DD-PBE0 gives F_O in low-density a-InGaZnO$_4$ (5.24 g/cm³) (mean across sites) (remark: a learned potential made the glass; not checked against measurements) a reaction energy of filling the O vacancy (negative if favourable) (from ½F2, charge 0 when empty and +1 when filled, Fermi level at the conduction band minimum) of -3.81 eV and a reaction energy of filling the O vacancy (negative if favourable) (from ½F2, charge +2 when empty and +1 when filled, Fermi level at the conduction band minimum) of -5.24 eV.